DFT results

[optB88-vdW] Ba2CuP2 [Cmc21], +3% shear strain between [100] and [001]: density of states within about 0.2 eV of the Fermi energy = 0.615 states/eV per atom
[TM] URhAl [P-62m]: density of states within about 0.2 eV of the Fermi energy = 1.225 states/eV per atom, degree of spin polarisation around E_F = 41.77 %, largest on-site spin moment = 1.894 μB; vs lab value: ordered moment = 0.94 μB (ZrNiAl type, for U, polarized neutron diffraction)